{"compound": "AgTlI2", "space_group": "I4/mcm", "system": "(101) surface, 11.1 Å film", "method": "r2SCAN", "ionization energy [eV]": 5.97}
{"compound": "InAl3P3As", "space_group": "Cm", "system": "(010) surface, 6.0 Å film", "method": "r2SCAN+D3(BJ)-ATM", "ionization energy [eV]": 5.65}
{"compound": "NaH", "space_group": "Fm-3m", "system": "(001) surface, 14.3 Å film", "method": "LDA", "ionization energy [eV]": 4.30}
{"compound": "SnGe4Se2Te3(11-20)", "space_group": "#160", "system": "d_slab = 4.1 Å", "method": "HSE12", "ionization energy [eV]": 5.16}
{"compound": "BaOsF6(11-20)", "space_group": "#166", "system": "d_slab = 7.5 Å", "method": "HSE06", "ionization energy [eV]": 6.60}
{"compound": "Zr2N2Te(11-20)", "space_group": "#194", "system": "d_slab = 7.3 Å", "method": "r2SCAN", "ionization energy [eV]": 5.45}
{"compound": "hafnium germanate (HfGeO4)", "space_group": "#88", "system": "(101) facet, d_slab = 4.4 Å", "method": "vdW-DF3-opt1", "ionization energy [eV]": 7.18}
{"compound": "Y2LuScO6(11-20)", "space_group": "#187", "system": "d_slab = 5.4 Å", "method": "HSEsol+SOC", "ionization energy [eV]": 5.31}
{"compound": "GaS2", "space_group": "#2", "system": "free-standing 2D crystal, 3L", "method": "HISS", "ionization energy [eV]": 6.11}
{"compound": "Fe5O8(100)", "space_group": "#12", "system": "d_slab = 14.3 Å", "method": "HSE06", "remark": "doubtful: the run may have ended in a false, metastable or unconverged electronic or spin state", "ionization energy [eV]": 5.00}
{"compound": "silica (SiO2)", "space_group": "#14", "system": "(001) facet, d_slab = 4.1 Å", "method": "MS0", "ionization energy [eV]": 8.59, "measured": "SiO2 (amorphous): ionisation energy = 9.4 eV"}
{"compound": "Sn2GeS2Se4", "space_group": "#12", "system": "free-standing 2D crystal, 2L", "method": "rVV10", "ionization energy [eV]": 6.11}